* tungstenite (tungsten disulfide) (P6<sub>3</sub>/mmc, No. 194), defect pair of chlorine at the sulfur position and molybdenum at the tungsten position: HSE06 (remark: shallow levels aren't counted) highest stable charge state q<sub>max</sub> 1 e, minimum stable charge 0 e
* monoclinic hafnia, defect pair of lanthanum at the hafnium position and lithium at an interstitial site: HSE06 (remark: shallow levels aren't counted) highest stable charge state q<sub>max</sub> 2 e
* corundum (aluminum oxide), defect pair of the oxygen self-interstitial and the oxygen self-interstitial: HSE06 (remark: shallow levels aren't counted) highest stable charge state q<sub>max</sub> 2 e
* monoclinic gallium(III) oxide, defect pair of calcium at the gallium position and the gallium vacancy: HSE06 (remark: Ca_Ga–v_Ga(+3) can rearrange into a lower defect; the host may rearrange around Ca_Ga–v_Ga(+3); Ca_Ga–v_Ga can rearrange into a lower defect; shallow levels aren't counted) highest stable charge state q<sub>max</sub> 3 e
* carbon (Fd-3m, No. 227), defect pair of a substitutional nitrogen dopant and a substitutional phosphorus dopant: HSE06 (remark: shallow levels aren't counted) highest stable charge state q<sub>max</sub> 2 e, minimum stable charge 0 e
* wurtzite AlN (P63mc), Y on Al's site next to Y on Al's site: HSE06 (remark: shallow levels aren't counted) highest stable charge state q<sub>max</sub> 1 e, minimum stable charge -1 e
* magnesium oxide (Fm-3m, No. 225), defect pair of titanium at the magnesium position and the oxygen vacancy: HSE06 (remark: Ti_Mg–v_O(+4) may not be converged; shallow levels aren't counted) highest stable charge state q<sub>max</sub> 4 e
* c-silicon, defect pair of a substitutional indium dopant and a substitutional selenium dopant: HSE06 (remark: shallow levels aren't counted) highest stable charge state q<sub>max</sub> 1 e, minimum stable charge 0 e
* alpha-quartz SiO2 (P3221), C on Si's site next to interstitial Na: HSE06 (remark: C_Si–Na_i can rearrange into a lower defect; shallow levels aren't counted) highest stable charge state q<sub>max</sub> 2 e
* diamond-cubic germanium, defect pair of a substitutional nitrogen dopant and a vacancy: HSE06 (remark: shallow levels aren't counted) highest stable charge state q<sub>max</sub> 0 e, minimum stable charge -3 e
* zinc-blende GaAs (F-43m), O on As's site next to Si on Ga's site: HSE06 (remark: shallow levels aren't counted) highest stable charge state q<sub>max</sub> 2 e
* bixbyite In2O3 (Ia-3), C on O's site next to a vacancy of O: HSE06 (remark: C_O–v_O(+8) may not be converged; the host may rearrange around C_O–v_O(+8); shallow levels aren't counted) highest stable charge state q<sub>max</sub> 8 e